Relaxed structures from a DFT study of a vacancy of As next to interstitial H in GaAs (F-43m)

They can include metastable forms and reference structures, such as a clean host or a free molecule. Learned potentials proposed many of the starting structures, and made any amorphous part.

A periodic cell (As107Ga108H, charge -2), relaxed in HSE06:
216
Lattice="0 0 -17.0037 17.0042 0 0 0 -17.0043 0" pbc="T T T"
Ga 11.338 -16.999 -16.996
Ga 8.493 -14.161 -16.999
Ga 11.342 -11.34 -17.001
Ga 8.501 -8.498 -16.994
Ga 0.003 -5.674 -17.001
Ga 5.663 -5.67 -16.996
Ga 11.345 -5.677 -16.997
Ga 2.825 -2.824 -16.999
Ga 8.497 -2.829 -16.991
Ga 14.166 -2.833 -16.994
Ga 0.036 -16.984 -16.92
Ga 5.648 -11.372 -16.92
Ga 5.717 -0.049 -16.832
As 1.61 -15.51 -15.8
As 4.174 -12.946 -15.8
As 12.763 -15.585 -15.587
As 15.645 -12.798 -15.603
As 9.92 -12.747 -15.579
As 1.461 -9.977 -15.602
As 7.087 -9.901 -15.573
As 12.776 -9.935 -15.588
As 4.249 -7.096 -15.587
As 9.927 -7.087 -15.577
As 15.603 -7.108 -15.588
As 1.411 -4.252 -15.579
As 7.086 -4.258 -15.574
As 12.755 -4.259 -15.577
As 9.926 -1.418 -15.574
As 15.569 -1.419 -15.573
As 7.129 -15.57 -15.518
As 4.233 -1.461 -15.518
Ga 0.126 -14.272 -14.278
Ga 2.936 -11.462 -14.278
Ga 2.765 -16.958 -14.223
Ga 11.344 -14.169 -14.173
Ga 5.621 -14.101 -14.223
Ga 14.216 -11.368 -14.199
Ga 8.496 -11.329 -14.162
Ga 0.032 -8.548 -14.199
Ga 5.67 -8.501 -14.153
Ga 11.352 -8.514 -14.173
Ga 2.832 -5.676 -14.173
Ga 8.506 -5.671 -14.159
Ga 14.182 -5.684 -14.173
Ga 11.339 -2.838 -14.159
Ga 16.997 -2.828 -14.162
Ga 14.169 -0.002 -14.153
Ga 8.528 -17 -14.139
Ga 5.664 -2.86 -14.139
As 4.25 -15.586 -12.788
As 15.623 -15.584 -12.784
As 1.444 -12.78 -12.807
As 7.078 -12.752 -12.754
As 12.774 -12.755 -12.765
As 4.248 -9.955 -12.784
As 15.602 -9.934 -12.767
As 1.419 -7.106 -12.765
As 12.757 -7.089 -12.75
As 1.416 -1.41 -12.755
As 9.936 -15.58 -12.732
As 9.928 -9.918 -12.75
As 7.084 -7.076 -12.734
As 4.244 -4.268 -12.732
As 15.586 -4.26 -12.75
As 9.914 -4.246 -12.736
As 7.085 -1.417 -12.743
As 12.744 -1.416 -12.734
Ga 5.651 -16.987 -11.352
Ga 2.843 -14.179 -11.362
Ga 14.192 -14.182 -11.357
Ga 0.03 -11.367 -11.38
Ga 2.845 -8.524 -11.357
Ga 8.492 -14.164 -11.337
Ga 5.672 -11.332 -11.339
Ga 11.35 -11.342 -11.345
Ga 8.507 -8.502 -11.33
Ga 14.182 -8.514 -11.347
Ga 0.006 -5.682 -11.345
Ga 5.667 -5.662 -11.313
Ga 11.337 -5.669 -11.331
Ga 2.828 -2.824 -11.337
Ga 8.493 -2.825 -11.316
Ga 14.17 -2.839 -11.33
Ga 11.33 0.001 -11.313
Ga 17 -0.004 -11.339
As 1.417 -15.585 -9.926
As 7.075 -15.583 -9.918
As 12.745 -15.576 -9.918
As 4.249 -12.754 -9.926
As 15.596 -12.752 -9.939
As 9.921 -12.749 -9.924
As 1.416 -9.928 -9.939
As 7.086 -9.912 -9.912
As 12.755 -9.917 -9.923
As 4.24 -7.077 -9.918
As 9.915 -7.077 -9.909
As 15.585 -7.087 -9.923
As 1.413 -4.253 -9.924
As 7.072 -4.232 -9.891
As 12.745 -4.248 -9.909
As 4.247 -1.407 -9.918
As 9.9 -1.404 -9.891
As 15.58 -1.418 -9.912
Ga 2.83 -16.995 -8.496
Ga 8.473 -16.989 -8.469
Ga -0.001 -14.168 -8.512
Ga 5.658 -14.166 -8.496
Ga 11.312 -14.168 -8.487
Ga 2.832 -11.335 -8.512
Ga 8.507 -11.336 -8.5
Ga 14.175 -11.34 -8.515
Ga 0.004 -8.507 -8.515
Ga 5.667 -8.48 -8.509
Ga 11.336 -8.5 -8.499
Ga 8.495 -5.656 -8.489
Ga 14.168 -5.668 -8.499
Ga 2.832 -5.644 -8.487
Ga -0.001 -2.839 -8.5
Ga 5.653 -2.805 -8.469
Ga 11.324 -2.827 -8.489
Ga 14.148 0.001 -8.509
As 4.241 -15.578 -7.073
As 15.556 -15.58 -7.113
As 1.407 -12.743 -7.094
As 7.085 -12.747 -7.085
As 12.745 -12.747 -7.093
As 4.243 -9.888 -7.112
As 9.915 -9.91 -7.079
As 15.581 -9.913 -7.096
As 1.41 -7.077 -7.093
As 7.076 -7.066 -7.073
As 12.745 -7.077 -7.079
As 9.902 -4.234 -7.067
As 15.577 -4.248 -7.079
As 1.411 -1.417 -7.085
As 12.734 -1.408 -7.073
As 9.876 -15.566 -7.043
As 4.23 -4.208 -7.043
As 7.043 -1.376 -7.029
Ga 11.312 -16.993 -5.651
Ga 2.819 -14.156 -5.661
Ga 14.157 -14.167 -5.674
Ga 5.666 -11.298 -5.708
Ga 11.333 -11.334 -5.665
Ga 16.996 -11.328 -5.672
Ga 2.83 -8.489 -5.674
Ga 8.495 -8.49 -5.659
Ga 14.167 -8.5 -5.667
Ga 11.325 -5.657 -5.66
Ga 17.002 -5.665 -5.665
Ga 5.657 -5.645 -5.651
Ga 14.158 -2.827 -5.659
Ga 16.966 0.002 -5.708
Ga 5.623 -16.959 -5.573
Ga 8.429 -14.169 -5.589
Ga 2.833 -2.761 -5.59
Ga 8.478 -2.81 -5.648
As 1.348 -15.59 -4.316
As 4.253 -12.685 -4.316
As 15.565 -12.743 -4.268
As 1.406 -9.897 -4.268
As 7.085 -9.912 -4.252
As 15.58 -1.417 -4.252
As 12.75 -15.586 -4.245
As 9.915 -12.745 -4.243
As 12.748 -9.911 -4.246
As 4.249 -7.082 -4.245
As 9.908 -7.068 -4.241
As 15.579 -7.08 -4.246
As 1.409 -4.248 -4.243
As 7.054 -4.213 -4.224
As 12.736 -4.24 -4.241
As 9.881 -1.386 -4.224
As 6.951 -15.498 -4.11
As 4.161 -1.283 -4.11
Ga 0.012 -14.136 -2.864
Ga 2.799 -11.349 -2.864
Ga 8.445 -16.957 -2.811
Ga 14.185 -16.991 -2.82
Ga 11.335 -14.165 -2.826
Ga 8.519 -11.313 -2.822
Ga 14.174 -11.332 -2.833
Ga 5.654 -8.517 -2.82
Ga 11.338 -8.487 -2.829
Ga 17 -8.506 -2.833
Ga 2.829 -5.667 -2.826
Ga 14.155 -5.67 -2.829
Ga 8.482 -5.648 -2.823
Ga 16.981 -2.851 -2.822
Ga 5.621 -2.777 -2.811
Ga 11.316 -2.814 -2.823
Ga 2.679 -16.815 -2.631
Ga 5.479 -14.016 -2.631
As 9.917 -15.579 -1.406
As 15.625 -15.596 -1.421
As 1.588 -12.924 -1.448
As 12.762 -12.755 -1.412
As 7.119 -12.684 -1.388
As 4.26 -9.957 -1.421
As 15.651 -9.984 -1.409
As 9.934 -9.899 -1.408
As 1.419 -7.094 -1.412
As 7.079 -7.085 -1.414
As 12.772 -7.104 -1.405
As 9.918 -4.25 -1.403
As 15.566 -4.267 -1.408
As 4.243 -4.249 -1.406
As 1.348 -1.451 -1.388
As 7.065 -1.397 -1.376
As 12.753 -1.412 -1.414
Ga 3.481 -14.818 -1.343
H 4.723 -16.059 -0.577
Ga 14.202 -14.186 -0.016
Ga 0.129 -11.465 -0.041
Ga 2.85 -8.534 -0.016
Ga 14.214 -8.546 -0.01

A periodic cell (As107Ga108H, charge -1, net moment 1 μB), relaxed in HSE06:
216
Lattice="0 0 -17.0037 17.0042 0 0 0 -17.0043 0" pbc="T T T"
Ga 2.856 -14.175 -16.985
Ga 8.493 -14.183 -16.987
Ga 14.155 -14.176 -16.989
Ga 0.003 -11.342 -16.996
Ga 5.675 -11.347 -16.979
Ga 11.316 -11.346 -16.976
Ga 8.491 -8.531 -16.968
Ga 14.165 -8.508 -16.997
Ga 8.496 -2.827 -16.998
Ga 5.672 0 -16.997
Ga 11.324 -0.002 -16.996
As 1.393 -15.589 -15.611
As 7.08 -15.594 -15.563
As 12.732 -15.592 -15.566
As 4.28 -12.772 -15.551
As 9.903 -12.776 -15.553
As 15.579 -12.756 -15.583
As 1.423 -9.928 -15.581
As 12.745 -9.925 -15.577
As 4.262 -7.101 -15.589
As 9.911 -7.091 -15.578
As 15.587 -7.093 -15.586
As 1.421 -4.261 -15.598
As 12.747 -4.259 -15.594
As 7.079 -4.249 -15.584
As 4.242 -1.425 -15.597
As 9.909 -1.414 -15.573
As 15.589 -1.425 -15.611
As 7.105 -9.988 -15.518
Ga 17.001 -14.172 -14.17
Ga 2.847 -11.345 -14.162
Ga 14.158 -11.347 -14.159
Ga 0 -8.514 -14.167
Ga 5.676 -8.525 -14.162
Ga 11.312 -8.525 -14.158
Ga 2.837 -5.685 -14.178
Ga 8.497 -5.667 -14.163
Ga 14.157 -5.684 -14.172
Ga 16.991 -2.851 -14.186
Ga 5.66 -2.832 -14.164
Ga 11.337 -2.838 -14.173
Ga 2.789 -0.017 -14.206
Ga 14.183 -0.005 -14.185
Ga 5.692 -14.186 -14.091
Ga 11.297 -14.194 -14.117
Ga 8.497 -0.002 -14.133
Ga 8.468 -11.476 -14.032
As 4.178 -15.614 -12.799
As 15.584 -15.589 -12.755
As 1.412 -12.753 -12.754
As 1.427 -7.105 -12.753
As 4.241 -4.264 -12.76
As 15.587 -4.275 -12.761
As 9.912 -4.243 -12.752
As 1.392 -1.434 -12.769
As 12.79 -1.439 -12.776
As 9.881 -15.605 -12.673
As 12.744 -12.766 -12.739
As 4.279 -9.95 -12.738
As 9.901 -9.951 -12.731
As 15.578 -9.924 -12.749
As 7.086 -7.093 -12.748
As 12.735 -7.097 -12.75
As 7.048 -1.406 -12.738
As 7.158 -12.989 -12.512
Ga 2.792 -2.87 -11.353
Ga 5.553 -0.015 -11.358
Ga 11.367 -0.038 -11.372
Ga 2.828 -14.179 -11.342
Ga 14.166 -14.181 -11.323
Ga 5.693 -11.409 -11.331
Ga 11.316 -11.367 -11.315
Ga 0 -11.336 -11.335
Ga 2.854 -8.522 -11.333
Ga 8.493 -8.518 -11.32
Ga 14.153 -8.515 -11.33
Ga 5.672 -5.665 -11.336
Ga 11.326 -5.665 -11.336
Ga 16.997 -5.698 -11.34
Ga 14.182 -2.85 -11.339
Ga 8.499 -2.807 -11.338
Ga 16.999 -0.007 -11.341
Ga 8.506 -14.595 -10.797
H 6.285 -16.021 -10.39
As 1.406 -15.591 -9.923
As 12.742 -15.586 -9.914
As 4.25 -12.781 -9.913
As 9.927 -12.773 -9.861
As 15.588 -12.751 -9.917
As 1.42 -9.92 -9.916
As 7.085 -9.945 -9.91
As 12.741 -9.931 -9.907
As 4.259 -7.088 -9.918
As 9.913 -7.085 -9.917
As 15.572 -7.095 -9.916
As 1.394 -4.275 -9.921
As 7.082 -4.234 -9.926
As 12.744 -4.243 -9.923
As 4.184 -1.458 -9.948
As 9.917 -1.379 -9.939
As 15.585 -1.421 -9.92
Ga 8.553 -16.552 -8.896
Ga 5.806 -14.222 -8.62
Ga 14.167 -16.996 -8.508
Ga 0.001 -14.171 -8.502
Ga 2.84 -11.352 -8.506
Ga 8.519 -11.335 -8.469
Ga 14.193 -11.318 -8.494
Ga 0.014 -8.489 -8.502
Ga 5.678 -8.512 -8.504
Ga 11.335 -8.495 -8.495
Ga 2.857 -5.651 -8.506
Ga 8.495 -5.655 -8.511
Ga 14.163 -5.659 -8.505
Ga 0.001 -2.833 -8.502
Ga 5.693 -2.761 -8.524
Ga 11.319 -2.807 -8.519
Ga 2.836 -0.001 -8.512
Ga 11.389 -14.123 -8.447
As 7.156 -1.19 -7.315
As 4.285 -15.564 -7.151
As 15.588 -15.586 -7.081
As 9.941 -15.545 -7.091
As 1.414 -12.752 -7.083
As 7.088 -12.744 -7.078
As 4.254 -9.925 -7.087
As 9.928 -9.902 -7.066
As 15.603 -9.899 -7.077
As 1.435 -7.07 -7.087
As 7.086 -7.079 -7.088
As 12.748 -7.07 -7.081
As 4.281 -4.214 -7.104
As 9.908 -4.225 -7.103
As 15.585 -4.247 -7.085
As 1.418 -1.413 -7.086
As 12.75 -1.409 -7.092
As 12.806 -12.719 -7.049
Ga 8.475 -2.703 -5.803
Ga 5.696 -16.988 -5.749
Ga 11.329 -16.989 -5.684
Ga 2.858 -14.176 -5.701
Ga 8.519 -14.147 -5.672
Ga 0.007 -11.331 -5.66
Ga 5.676 -11.332 -5.662
Ga 11.346 -11.323 -5.653
Ga 2.846 -8.499 -5.671
Ga 8.502 -8.49 -5.66
Ga 14.169 -8.49 -5.664
Ga 0.006 -5.662 -5.672
Ga 5.676 -5.645 -5.678
Ga 11.32 -5.646 -5.673
Ga 2.849 -2.824 -5.677
Ga 14.164 -2.827 -5.674
Ga 0.003 0.001 -5.667
Ga 14.193 -14.166 -5.646
As 1.43 -15.582 -4.262
As 7.087 -15.579 -4.275
As 12.748 -15.579 -4.253
As 4.255 -12.757 -4.257
As 4.264 -7.076 -4.256
As 15.592 -7.078 -4.25
As 1.426 -4.244 -4.26
As 7.105 -4.184 -4.318
As 12.747 -4.243 -4.253
As 4.283 -1.396 -4.291
As 9.905 -1.399 -4.278
As 15.582 -1.413 -4.252
As 9.926 -12.74 -4.239
As 15.602 -12.746 -4.229
As 1.429 -9.915 -4.246
As 7.088 -9.908 -4.239
As 12.758 -9.906 -4.235
As 9.916 -7.07 -4.246
Ga 2.858 -17.001 -2.857
Ga 8.491 -5.633 -2.859
Ga 5.677 -2.822 -2.86
Ga 11.315 -2.825 -2.851
Ga 8.494 -16.992 -2.848
Ga 14.158 -17.001 -2.839
Ga 0.017 -14.171 -2.824
Ga 5.679 -14.173 -2.841
Ga 11.333 -14.167 -2.826
Ga 2.845 -11.341 -2.831
Ga 8.501 -11.333 -2.823
Ga 14.167 -11.335 -2.818
Ga 0.003 -8.502 -2.833
Ga 5.672 -8.493 -2.823
Ga 11.328 -8.495 -2.823
Ga 2.839 -5.668 -2.841
Ga 14.166 -5.664 -2.837
Ga 0.003 -2.832 -2.843
As 4.26 -15.587 -1.419
As 9.912 -15.587 -1.415
As 15.574 -15.585 -1.422
As 1.434 -12.756 -1.402
As 7.086 -12.757 -1.409
As 12.743 -12.752 -1.401
As 4.264 -9.926 -1.408
As 9.915 -9.92 -1.401
As 15.591 -9.919 -1.409
As 1.423 -7.087 -1.419
As 7.097 -7.08 -1.411
As 12.753 -7.083 -1.413
As 15.588 -4.25 -1.424
As 4.263 -4.25 -1.436
As 9.911 -4.242 -1.418
As 1.431 -1.415 -1.439
As 7.085 -1.411 -1.423
As 12.736 -1.415 -1.424
Ga 2.837 -8.511 0
Ga 5.669 -5.669 -0.002
Ga 11.324 -5.674 -0.002
Ga 17.002 -5.674 -0.004
Ga 2.839 -2.841 -0.017
Ga 14.158 -2.838 -0.013
Ga 17 -0.005 -0.029

A periodic cell (As107Ga108H), relaxed in HSE06:
216
Lattice="0 0 -17.0037 17.0042 0 0 0 -17.0043 0" pbc="T T T"
Ga 0.048 -16.938 -16.988
Ga 8.469 -14.176 -17
Ga 5.707 -11.289 -16.965
Ga 11.328 -11.345 -17.001
Ga 8.523 -8.487 -16.997
Ga 0 -5.673 -17
Ga 5.684 -5.684 -16.988
Ga 11.364 -5.668 -16.998
Ga 2.878 -2.871 -16.97
Ga 8.541 -2.877 -16.982
As 1.648 -15.505 -15.812
As 7.055 -15.626 -15.617
As 12.755 -15.584 -15.589
As 4.275 -12.76 -15.643
As 9.905 -12.761 -15.589
As 15.612 -12.762 -15.602
As 1.424 -9.916 -15.593
As 7.111 -9.876 -15.561
As 12.759 -9.934 -15.588
As 4.252 -7.088 -15.58
As 9.944 -7.079 -15.578
As 15.586 -7.091 -15.587
As 1.413 -4.258 -15.58
As 7.103 -4.273 -15.569
As 12.773 -4.235 -15.585
As 9.929 -1.422 -15.579
As 15.621 -1.385 -15.599
As 4.281 -1.48 -15.538
Ga 0.129 -14.189 -14.295
Ga 2.847 -16.979 -14.238
Ga 14.19 -16.991 -14.176
Ga 5.672 -14.176 -14.203
Ga 11.33 -14.173 -14.174
Ga 2.847 -11.357 -14.207
Ga 14.185 -11.353 -14.176
Ga 8.507 -11.334 -14.165
Ga 0.005 -8.506 -14.172
Ga 11.349 -8.512 -14.165
Ga 2.837 -5.673 -14.163
Ga 8.521 -5.679 -14.151
Ga 14.178 -5.664 -14.17
Ga 0.008 -2.818 -14.171
Ga 11.351 -2.827 -14.161
Ga 8.489 -0.004 -14.183
Ga 5.675 -8.487 -14.149
Ga 5.69 -2.876 -14.131
As 4.257 -15.588 -12.776
As 9.911 -15.593 -12.761
As 15.652 -15.564 -12.819
As 1.436 -12.763 -12.78
As 7.083 -12.761 -12.767
As 12.755 -12.759 -12.759
As 4.255 -9.933 -12.769
As 15.589 -9.924 -12.759
As 1.417 -7.089 -12.751
As 12.759 -7.082 -12.753
As 15.594 -4.241 -12.757
As 1.434 -1.385 -12.785
As 12.768 -1.402 -12.752
As 9.926 -9.922 -12.746
As 7.094 -7.079 -12.728
As 4.254 -4.27 -12.73
As 9.93 -4.243 -12.743
As 7.093 -1.422 -12.743
Ga 0.007 -16.994 -11.359
Ga 2.847 -14.175 -11.352
Ga 14.196 -14.176 -11.368
Ga 0.006 -11.35 -11.357
Ga 2.839 -2.812 -11.354
Ga 5.669 -16.997 -11.345
Ga 11.336 -16.998 -11.336
Ga 8.498 -14.173 -11.343
Ga 5.671 -11.345 -11.344
Ga 11.341 -11.344 -11.332
Ga 2.838 -8.514 -11.345
Ga 8.507 -8.512 -11.323
Ga 14.174 -8.504 -11.339
Ga 0.003 -5.662 -11.34
Ga 5.674 -5.668 -11.308
Ga 11.341 -5.668 -11.331
Ga 8.511 -2.827 -11.321
Ga 14.175 -2.828 -11.336
As 1.42 -15.582 -9.929
As 7.083 -15.584 -9.917
As 12.75 -15.574 -9.922
As 4.251 -12.755 -9.923
As 9.913 -12.759 -9.917
As 15.588 -12.755 -9.93
As 1.415 -9.927 -9.931
As 7.084 -9.934 -9.913
As 12.751 -9.917 -9.921
As 4.251 -7.096 -9.916
As 9.919 -7.082 -9.913
As 15.587 -7.079 -9.925
As 1.419 -4.231 -9.934
As 7.087 -4.235 -9.899
As 12.754 -4.243 -9.918
As 4.253 -1.406 -9.921
As 9.92 -1.402 -9.904
As 15.592 -1.401 -9.929
Ga 2.836 -16.994 -8.507
Ga 8.497 -16.991 -8.483
Ga 14.162 -17 -8.51
Ga 0.002 -14.167 -8.513
Ga 5.666 -14.167 -8.5
Ga 11.304 -14.176 -8.476
Ga 8.496 -11.353 -8.488
Ga 2.834 -11.336 -8.508
Ga 14.163 -11.341 -8.51
Ga 5.667 -8.512 -8.499
Ga 11.333 -8.504 -8.498
Ga 17.001 -8.504 -8.515
Ga 2.83 -5.658 -8.52
Ga 8.502 -5.664 -8.494
Ga 14.168 -5.666 -8.504
Ga 5.669 -2.806 -8.487
Ga 11.336 -2.828 -8.497
Ga 17.001 -2.825 -8.511
As 4.247 -15.582 -7.08
As 15.58 -15.577 -7.092
As 7.07 -12.762 -7.06
As 12.742 -12.755 -7.085
As 1.406 -12.746 -7.091
As 4.243 -9.92 -7.084
As 9.913 -9.924 -7.083
As 15.575 -9.915 -7.097
As 1.409 -7.07 -7.106
As 7.085 -7.091 -7.086
As 12.747 -7.079 -7.086
As 4.258 -4.253 -7.091
As 9.915 -4.241 -7.079
As 15.581 -4.238 -7.091
As 1.421 -1.411 -7.086
As 7.073 -1.385 -7.052
As 12.743 -1.401 -7.08
As 9.853 -15.564 -7.02
Ga 11.313 -16.994 -5.661
Ga 14.16 -14.167 -5.666
Ga 2.856 -14.132 -5.681
Ga 11.315 -11.35 -5.662
Ga 5.661 -11.331 -5.657
Ga 16.995 -11.322 -5.677
Ga 2.829 -8.479 -5.691
Ga 8.5 -8.506 -5.663
Ga 14.157 -8.504 -5.671
Ga 5.672 -5.673 -5.668
Ga 11.332 -5.662 -5.665
Ga 16.991 -5.667 -5.681
Ga 2.824 -2.855 -5.681
Ga 8.501 -2.818 -5.659
Ga 14.162 -2.825 -5.671
Ga 16.988 -0.003 -5.684
Ga 5.684 -16.938 -5.62
Ga 8.378 -14.189 -5.539
As 1.404 -15.54 -4.264
As 15.581 -12.746 -4.262
As 1.383 -9.861 -4.285
As 12.741 -9.927 -4.253
As 4.252 -7.085 -4.256
As 9.921 -7.089 -4.251
As 15.566 -7.07 -4.259
As 1.414 -4.261 -4.254
As 7.092 -4.258 -4.255
As 4.301 -1.452 -4.256
As 12.743 -15.582 -4.248
As 9.892 -12.763 -4.232
As 4.22 -12.716 -4.237
As 7.079 -9.916 -4.245
As 12.738 -4.231 -4.249
As 9.887 -1.385 -4.234
As 15.586 -1.411 -4.247
As 6.86 -15.505 -4.02
Ga 2.608 -0.242 -3.06
Ga 2.784 -11.274 -2.884
Ga 8.434 -16.979 -2.821
Ga 14.165 -16.994 -2.832
Ga 11.32 -14.175 -2.821
Ga 16.991 -14.132 -2.812
Ga 8.465 -11.357 -2.822
Ga 14.164 -11.336 -2.835
Ga 5.661 -8.503 -2.825
Ga 11.327 -8.514 -2.83
Ga 16.982 -8.479 -2.839
Ga 2.833 -5.681 -2.835
Ga 8.509 -5.673 -2.831
Ga 14.152 -5.658 -2.838
Ga 5.701 -2.871 -2.79
Ga 16.991 -2.855 -2.844
Ga 11.318 -2.812 -2.83
Ga 5.206 -14.115 -2.438
As 9.896 -15.588 -1.411
As 15.592 -15.582 -1.421
As 7.029 -12.76 -1.393
As 12.749 -12.755 -1.418
As 1.431 -12.716 -1.448
As 4.249 -9.924 -1.419
As 9.903 -9.933 -1.413
As 15.589 -9.92 -1.425
As 1.412 -7.085 -1.416
As 7.092 -7.088 -1.416
As 12.756 -7.096 -1.417
As 4.258 -4.281 -1.411
As 9.943 -4.27 -1.415
As 15.581 -4.253 -1.41
As 1.412 -1.452 -1.368
As 7.134 -1.481 -1.387
As 12.751 -1.406 -1.416
H 4.685 -16.388 -0.984
Ga 3.23 -14.115 -0.463
Ga 11.328 -16.997 0.001
Ga 14.173 -14.167 -0.002
Ga 0.011 -11.331 -0.007
Ga 2.843 -8.503 -0.007
Ga 14.173 -8.512 -0.001
Ga 14.186 -2.806 0.001
Ga 5.666 -0.119 -0.002
